Calculated properties

Crystal	Space group	Case	Theory	Result
VW2GeSi5	I4mm	neutral Si_Ge, 36-atom simulation cell	PBEsol	density of states within about 0.4 eV of the Fermi energy 0.262 states/eV per atom
Au3Cu	Pm-3m	Hf_Au, 16.7% Hf substitution	HSE06	density of states within about 0.4 eV of the Fermi energy 0.397 states/eV per atom
Fe8NiGa3	P-1	mid pair	HSE06	density of states within about 0.4 eV of the Fermi energy 0.326 states/eV per atom; spin polarization ratio near the Fermi energy -30.54 %; total spin magnetic moment of the cell 46.2 μB; highest spin magnetic moment among all atomic sites 3.105 μB
LuB2C2	P4/mbm	-	PBEsol+D3(BJ)	density of states within about 0.4 eV of the Fermi energy 0.154 states/eV per atom
Ti5In2Bi	I4/mmm	-	r2SCAN	density of states within about 0.4 eV of the Fermi energy 0.876 states/eV per atom
LaRh2NiB	P2/m	Fe_Ni, site fraction 1/6	HSE06	density of states within about 0.4 eV of the Fermi energy 0.153 states/eV per atom; spin polarization ratio near the Fermi energy -31.84 %; total spin magnetic moment of the cell 1.577 μB; highest spin magnetic moment among all atomic sites 2.423 μB
Ti3TaRu3Co	P4mm	neutral v_Ti (site 3 of 3), 32-atom simulation cell	PBEsol	density of states within about 0.4 eV of the Fermi energy 0.644 states/eV per atom; spin polarization ratio near the Fermi energy 6.55 %; total spin magnetic moment of the cell 2.109 μB; highest spin magnetic moment among all atomic sites 0.495 μB
Ti2V5W5	P3m1	neutral W-on-Ti antisite (14-fold site), 36-atom cell	PBEsol	density of states within about 0.4 eV of the Fermi energy 1.108 states/eV per atom